* Ca6IrPd3Sr4 in No. 1: DFT-LDA (remark: doubtful: it includes the strain energy of another functional's geometry) E_mix (ref. Sr2Ca3Ir2 and Sr2Ca3Pd2, both C2/m) -9.342 meV atom⁻¹